compound, case, theory, remark, "reaction energy ΔE referenced to the isolated molecule and the bare glass, negative if favorable [eV]"
glassy In2O3, "reaction In-O + CH3OH → In-OCH3 + H-O of one molecule with one In-O bond, one typical site: 2.19 Å bond, attacked In with 6 O neighbors, leaving O with 4 In neighbors, angles to the bond 97°, 98° and 99°", rev-vdW-DF2 on r2SCAN+rVV10 geometries, the same calculation in r2SCAN+rVV10 missed its lab check on reaction energies; a learned potential made the glass; other bonds change too; the search is unsure in glasses with a metal; the molecule splits at another bond first; the attacked bond doesn't fully break, 3.55